Calculated properties

Within rev-vdW-DF2//r2SCAN+rVV10, the reaction O-H* + SiH3(NiPr2) → O-SiH3* + HNiPr2 (first ligand exchange) on hydroxylated anatase TiO<sub>2</sub>(001) with 4.7×10¹⁴ cm⁻² terminal OH groups (slab model with a 1.28 nm² lateral cell) (remark: r2SCAN+rVV10 missed its lab check on barriers; a barrierless path may exist; a higher saddle may lie on the way; the saddle covers only a later part of the step) is found to have an activation energy relative to the initial point of the path of 0.08 eV, a saddle-point energy relative to the separated reactants of -0.82 eV and an energetic span δE, max(E<sub>j</sub> − E<sub>i</sub>) with state j after state i, desorption included of 0.34 eV.